Zr4RuPd (P4/mmm), neutral Pd-on-Ru antisite, 24-atom cell, from the pure elements / HSE06 (remark: doubtful: it includes the strain energy of another functional's geometry) / defect formation energy: -0.04 eV
Te2Se (R3m, No. 160), neutral vacancy on the Se sublattice, Te-rich limit, 48-atom supercell / r²SCAN+D3(BJ) / defect formation energy: 0.99 eV
GaAl3N4 (I-42m, No. 121), neutral H interstitial defect, vs. pure elements, 40 atoms/cell / MACE-MPA-0+D3(BJ) (machine-learned potential) / defect formation energy: 1.46 eV
calcium tellurate (I41/a, No. 88), neutral vacancy on the O sublattice, vs. pure elements, 24 atoms/cell / MACE-MPA-0 (machine-learned potential) / defect formation energy: 1.09 eV
ZrTi3C2Se2 (P3m1, No. 156), neutral Se antisite on the Ti site (site 1 of 3), vs. pure elements, 32 atoms/cell / MACE-MPA-0 (machine-learned potential) / defect formation energy: 4.79 eV
Mg3Cd3S4Te2 (Cm), neutral Mg interstitial, 36-atom cell, from the pure elements / PET-OMat-S (machine-learned potential) (remark: doubtful: a label or description may not fit the structure that was computed) / defect formation energy: 0.62 eV
Sr4PbSe5 (I4/m, No. 87), neutral vacancy on the Sr sublattice, vs. pure elements, 30 atoms/cell / SevenNet-0+D3(BJ) (machine-learned potential) / defect formation energy: 5.68 eV
Cd3Zn4Se7 (R3, No. 146), neutral vacancy on the Zn sublattice (site 2 of 2), vs. pure elements, 42 atoms/cell / r2SCAN (remark: doubtful) / defect formation energy: 3.66 eV